- Rb4Ca3Br10 (space group I4/mmm, #139): r2SCAN+rVV10 formation energy from the elements -2.16 eV/atom
- BiMnGaO5 (space group Pbam): r2SCAN+U effective mass of holes in the c direction 1.6 m₀, mh* along a 3.5 m₀, b-axis hole effective mass 6.2 m₀
- Li3AlSb2 (space group Ibam): HSE06 theoretical minimum direct band gap 0.98 eV, theoretical SOC-corrected band gap 0.37 eV, theoretical Eg^dir (with SOC) 0.91 eV
- Fe5Pt4 (space group I4/mmm, #139): r²SCAN imaginary part of the interband dielectric function at 3 eV 19, imaginary part of the interband dielectric function at 5 eV 6.4
- LiAgPuBr6 (space group P-31c, #163): r2SCAN+rVV10 energy above the hull (EAH) 10 meV/atom, atomization energy per atom 3.29 eV/atom, ρ 5.43 g cm⁻³, SOC-corrected formation energy -1.370 eV/atom
- K4V2O3(SO4)4 (space group P-1, #2): r²SCAN average Bader volume per K atom 20.6 Å³, average Bader volume per V atom 6.8 Å³, average Bader volume per S atom 3.7 Å³, average Bader volume per O atom 17.0 Å³
- dihydropentaborane (B5H11) (space group P21/c, #14): r2SCAN+rVV10 mh* (2° from a) 2.2 m₀, b-axis hole effective mass 3.2 m₀, mh at 2° to the (001) plane normal 8.7 m₀
- Ca2SnMoO6 (space group P21/c): r²SCAN nearest-neighbour bond length d(Mo–O) 2.01 angstrom, nearest-neighbour bond length d(Sn–O) 2.04 angstrom, nearest-neighbour bond length d(Ca–O) 2.33 angstrom